Calculated properties

1. SiO2 on Si0.75Ge0.25(001) strained to Si, Si dangling bond (backed by two Si and one Ge, a centre of the Pb family) with added Br near the interface, 0.9 Å into the Si0.75Ge0.25 from interface 1: DFT-HSE06 (remark: one site in one model; the site was built around H, so may be tight; a lower structure may be missing; not checked against measurements) passivation energy ΔE_pass w.r.t. molecular Br2 at E_F − E_VBM = E_g/2 in Si0.75Ge0.25 (< 0 if exothermic) -1.99 eV, reaction energy for defect + HBr → passivated defect + 1/2 H2 (negative if exothermic), Fermi level at midgap of Si0.75Ge0.25 -1.44 eV